Simulation summary

compound; symmetry; case; method; remark; result
T-phase (P42/nmc) ZrO2 (112) film with 8 layers of metal ions and vacuum on both sides; -; clean surfaces, biaxial strain ε = -1.5%, indices of the 3.6 × 3.6 × 5.2 Å bulk cell; HSE06 on r2SCAN+rVV10 geometries; "this method missed its lab check; the k-mesh can miss a band edge"; ionisation energy (from the bulk band edge, mean of both faces) 7.82 eV
alpha-quartz SiO2; P3221; Cu on Si's site; HSE06 hybrid DFT; this method missed its lab check on levels; "zero phonon line (hole capture at charge -2) 4.30 eV; relaxation energy (hole capture at charge -2) 1.00 eV; mean phonon energy (hole capture at charge -2) 100 meV; lower bound on the Huang Rhys factor (hole capture at charge -2) 10.0; classical barrier to nonradiative capture (hole capture at charge -2) 2.75 eV; emission peak if radiative (hole capture at charge -2) 3.31 eV"
shorted thin-film capacitor of wurtzite-structured Al0.67Sc0.33N(0001) with Hf-terminated HfN(111) as top and bottom electrodes; -; monodomain layer 8 cation planes thick, lower-fraction cation ordered into zigzag chains, abrupt junctions, B1-phase HfN strained to be commensurate with the layer, plane index rising toward the interface P points to; r2SCAN+rVV10; not checked against measurements; "out-of-plane polar cation-anion offset in cation plane 1 0.50 Å; out-of-plane polar cation-anion offset in cation plane 2 0.49 Å; out-of-plane polar cation-anion offset in cation plane 3 0.49 Å; out-of-plane polar cation-anion offset in cation plane 4 0.49 Å; out-of-plane polar cation-anion offset in cation plane 5 0.49 Å; out-of-plane polar cation-anion offset in cation plane 6 0.49 Å"
CFI → CF + I (gas phase); -; -; ωB97M-V//ωB97X-D3(BJ); not checked against measurements; bond dissociation energy at 0 K 1.85 eV
amorphous InGaO_x (In/Ga = 1/2); -; "Ga atom (neighbours O at 1.92, 1.96, 1.98, 2.00, 2.00 and 2.05 Å; nearest metal Ga at 2.86 Å; 4.53 Å from the defect) at an O vacancy (charge +1; the missing O was bonded to 2 In and 1 Ga; nearest metals Ga at 1.9 Å, In at 2.1 Å, In at 2.7 Å, Ga at 3.5 Å and Ga at 3.5 Å)"; HSE06 on r2SCAN geometries; "not checked against measurements; a learned potential made the glass; this method's Ga and In couplings were 30 to 70% too small in two measured radicals; the isotropic part lacks core polarization; this form is never the stable one in HSE06"; "isotropic ⁶⁹Ga hyperfine coupling 27.8 MHz; principal ⁶⁹Ga hyperfine value (smallest in size) 26.8 MHz; principal ⁶⁹Ga hyperfine value (middle in size) 26.9 MHz; principal ⁶⁹Ga hyperfine value (largest in size) 29.6 MHz"
InGaZnO4 with an amorphous structure; -; "In atom (bonded to 5 O; 3.89 Å from the defect) at an O vacancy holding one H (charge -1; as H on metal; the missing O was bonded to 3 In; nearest metals In at 1.9 Å, In at 2.0 Å, In at 2.2 Å, Zn at 3.0 Å and In at 3.1 Å)"; r2SCAN meta-GGA; "not checked against measurements; a learned potential made the glass; it may ionize in a larger cell; metals trap two of the electrons, and in HSE06 such forms are almost never as stable as charge +1; without the cell's charged background, about 0.2 eV higher per unit of positive charge; with the core hole its sign may differ"; "initial-state In 1s binding-energy shift (relative to its element's mean in the defect-free film) 0.12 eV; initial-state In 1s binding-energy shift (relative to the same atom without the defect) 0.05 eV"
T-phase (P42/nmc) Hf0.5Zr0.5O2 (110) film with 8 layers of metal ions and vacuum on both sides; -; indexed on a 3.6 × 3.6 × 5.2 Å cell, Hf and Zr in alternate planes, in-plane lattice relaxed, with areas as cut, bare; r2SCAN+rVV10; not checked against measurements; "mean bond length in cation layer 1 (counted from the surface, mean of both faces) 2.054 Å; mean bond length in cation layer 2 (counted from the surface, mean of both faces) 2.130 Å; mean bond length in cation layer 3 (counted from the surface, mean of both faces) 2.154 Å; mean bond length in cation layer 4 (counted from the surface, mean of both faces) 2.154 Å"
the gas-phase dissociative ionization e⁻ + ZnEtPh → ZnPh⁺ + C2H5 + 2 e⁻; -; -; ωB97M-V//ωB97X-D3(BJ); not checked against measurements; thermochemical threshold energy at 0 K 9.98 eV
diamond cubic Si; -; point defect Zr_i, charge 0, spin 1, about C3v symmetry, nucleus: Si with 4 Si at 2.31 to 2.47 Å and 1 Zr at 2.53 Å, 2.53 Å from the atom with the most spin, mean of 3 alike; PBEsol on HSE06 geometries; "the ground state is unsure; not fully relaxed; the isotropic part lacks core polarization"; "isotropic ²⁹Si hyperfine coupling a -15.6 MHz; axial ²⁹Si hyperfine coupling b (A∥ = a + 2b) -0.29 MHz"
m-HfO2; -; point defect Au_Hf, spin magnetic moments of 1 and 0 μB in charge states +2 and +1, respectively; HISS + one-dimensional multiphonon theory with HSE06 coupling; "the host also self-traps holes; such values missed their lab check badly, and real capture can be far faster"; direct multiphonon capture cross-section at 300 K (hole capture at charge +1) 9.1e-19 cm²
the gas-phase dissociative electron attachment e⁻ + SiHFClI → SiFClI + H⁻; -; -; r2SCAN-D4//ωB97X-D3(BJ); not checked against measurements; thermochemical threshold energy at 0 K 2.97 eV
the reaction CNH2* → NH2* + C* on Ru(0001); -; -; harmonic transition-state theory on optB88-vdW//rev-vdW-DF2; the same calculation in rev-vdW-DF2 missed its lab check on barriers; "log10 of the forward rate constant in s⁻¹ (200 °C) 0.0; log10 of the forward rate constant in s⁻¹ (300 °C) 2.4; log10 of the forward rate constant in s⁻¹ (400 °C) 4.1; log10 of the backward rate constant in s⁻¹ (300 °C, per site at unit coverages) 0.8"
MoSi2; I4/mmm; vacancy-assisted tantalum migration, Mo-site substitutional–vacancy pair, vacancy also on the Mo site; RPBE on r2SCAN geometries; "the same calculation in r2SCAN missed its lab check; may not be converged with the cell's size; a structure wasn't relaxed in its final electronic state; an upper bound"; activation energy of diffusion at a fixed vacancy concentration 5.85 eV
gas-phase TS connecting the reactants MoOCl4 and Si(OH)(OSiH3)3 with the products MoO(OH)Cl3 and SiCl(OSiH3)3; -; "singlet path; second reactant: a molecular model of a lone silanol; surface modeled: silica"; ωB97X-D3(BJ); -; "magnitude of the imaginary frequency 71 cm-1; total Hirshfeld charge on the first reactant's atoms 0.12 e"
reaction Mo(PhEt)2* → Mo(PhEt)* + PhEt* on Mo(110) precovered with 4.6 H per nm²; -; 1.75 nm² cell, PhEt: ethylbenzene; harmonic transition-state theory on rev-vdW-DF2; "this method missed its lab check on clean surfaces' barriers; the path may rise further; any barrier to entering the layer is left out; only an estimate, as no saddle converged; may be too fast, as any rise to the separated fragments isn't counted"; log10 of the reaction probability per collision from the gas (300 °C, if the layer doesn't block it) 0.0
normal In-O bond near the amorphous SiO2/amorphous InGaZnO4 interface (model 2); -; 0.4 Å into the amorphous SiO2 from interface 1, total charge 0, reaction: among the atoms of In-O + HCl, a step that breaks In-O, In-O and In-O and forms In-O, In-O, In-Cl and Zn-O; r2SCAN+rVV10; "one path at one site in one model; an end point may not be fully relaxed; may include a change elsewhere in the stack; not checked against measurements"; reaction energy (final less initial state) 0.05 eV